triclinic C14H16CuN2O6 (space group #2) | r²SCAN+rVV10 | shortest H–O bond length: 1.01 Å | shortest H–C bond length: 1.08 Å | shortest C–O bond length: 1.26 Å | shortest N–C bond length: 1.34 Å | shortest N–Cu bond length: 1.97 Å
hexagonal SrNi2Ir3 (space group #191) | r2SCAN | unscreened Drude ħω_p: 4.83 eV | unscreened plasma energy (minimum over polarisation directions): 4.19 eV | lowest-energy plasmon: 13.92 eV | plasmonic figure of merit −ε′/ε″ at 633 nm: 0.28 | solar absorptance of an opaque sample: 29 % | T_lum (film thickness 10 nm): 14 %
AcCrO3 (space group Pm-3m) | r²SCAN+U | average Bader charge of Cr: 1.86 e | average Bader charge of Ac: 2.27 e | average Bader charge of O: -1.38 e
CsRbRuF6 (space group P312) | r²SCAN shifted to the HSE06 gap | refractive index for 589 nm light polarised normal to the c axis: 1.48 | real part of the refractive index for E ∥ c at 589 nm: 1.47